DFT results

SiHI2 adsorbed on Si-terminated CoSi2(111) precovered with 1.3 iPr-amd per nm², 1.49 nm² cell, iPr-amd: N,N'-diisopropylacetamidinate by rev-vdW-DF2 (remark: this method missed its lab check on clean surfaces) -> formation energy referenced to gas-phase HI, SiH4 and H2 -2.44 eV
interstitial H in amorphous In-W oxide (In:W = 5:1), mean over 10 sites with 2 In around the site, Fermi level at the conduction band minimum, against ½H2 by HSE (remark: a learned potential made the glass; not checked against measurements; single trapped electrons weren't searched, and may be lower in hybrids) -> defect formation energy ΔE_f(q = -1) with q = -1 limited to hydride geometries 0.84 eV
Pt(CH3)Cp adsorbed on Pt(111) by rev-vdW-DF2 (remark: this method missed its lab check; an adsorbate's ring lies on the surface, and has nearly left its metal) -> formation energy referenced to solid Pt and gas-phase CH4 and H2 5.23 eV
CH3CHI adsorbed on Ir(111) precovered with 1.9 hfac per nm², 1.61 nm² cell, hfac: hexafluoroacetylacetonate by r2SCAN+rVV10//rev-vdW-DF2 (remark: the same calculation in rev-vdW-DF2 missed its lab check on clean surfaces) -> formation energy referenced to gas-phase CH4, HI and H2 0.39 eV
oxygen vacancy in amorphous indium–germanium oxide (In:Ge atomic ratio 5:1), average over sites, Fermi energy at the conduction band bottom, with respect to ½O2 by HSE (remark: a learned potential made the glass; not checked against measurements; some of its traps are shallow in r2SCAN, and may ionise in a larger cell; at some sites another trap is over 1 eV lower) -> E_form, charge state 0 3.04 eV
adsorbed HCO on Rh(211) with preadsorbed CO at 9.4 per nm², 1.07 nm² of surface per periodic cell by optB88-vdW//rev-vdW-DF2 (remark: the same calculation in rev-vdW-DF2 missed its lab check on clean surfaces) -> formation energy referenced to gas-phase CH4, H2O and H2 1.70 eV, adsorption energy difference from the bare surface (positive if weaker) 0.64 eV
interstitial H atom close to the interface of amorphous Al2O3 with single-layer WSe2, 4.8 Å into the amorphous Al2O3 from interface 1, bonded to 1 O at charge +1, bonded to 2 Al at charge -1, Fermi level at the VBM of monolayer WSe2, against H2 molecules by r2SCAN+rVV10 (remark: one site in one model; not checked against measurements) -> E_form(q = +1) -0.47 eV
H_i close to the Si(001)–SiO2 boundary, depth 2.7 Å in amorphous SiO2 measured from interface 1, 1 O bonds in the +1 charge state, 1 Si bonds in the -1 charge state, E_F at VBM(Si), chemical potential from isolated H2 by HSE (remark: one site in one model; its depth differs with its charge; not checked against measurements) -> E_form(q = +1) 0.97 eV